| compound | symmetry | case | method | remark | result |
|---|---|---|---|---|---|
| trigonal RbNaZn2As2 | #164 | lattice parameters set to RbNaZn2P2 values | DFT-PBEsol | doubtful | direction-averaged optical dielectric constant 10.71; isotropically averaged refractive index n(λ → ∞) 3.272 |
| monoclinic AgGa2S3I | #8 | - | DFT-PBEsol | - | mean atomic volume 23.8 Å³ per atom |
| Lu5YO9 | P31m | - | WC | - | theoretical smallest valence-to-conduction band gap at the same k-point 3.826 eV |
| alpha-magnesium sesquicarbide | - | under +2.25% shear between [001] and [010] | DFT-PBEsol | - | static dielectric constant 10.7 |
| cubic VPt2Ga | #225 | lattice parameters set to VNi2Ga values | DFT (LDA) | - | net magnetic moment μ 0.00 μ_B/atom |
| tetragonal Co2RuSi2 | #139 | (001)-plane biaxial strain: +2%, cell clamped out of plane | DFT-PBEsol | - | N(E) within ~0.2 eV of EF 1.140 states/eV per atom; spin polarisation in the vicinity of the Fermi level -31.45 %; maximum local spin moment 0.536 μB; strain energy per atom 10.58 meV per atom; average in-plane stress (tensile positive) 7.606 GPa |
| Al4N2PAs | R3m | - | DFT-HSE06 | - | mean atomic volume 15.4 Å³ per atom |
| Cd4S3Te | P-4m2 | - | DFT-r2SCAN | - | electron effective mass 0.13 m_0 |